Calculated properties

Sn2GeSi (space group Pmm2) by PBEsol (remark: doubtful) -> near-Fermi-level density of states (DOS, window half-width ≈ 0.2 eV) 0.059 states/eV per atom
TiTaAl6 (space group Cmmm) by PBE -> near-Fermi-level density of states (DOS, window half-width ≈ 0.2 eV) 0.290 states/eV per atom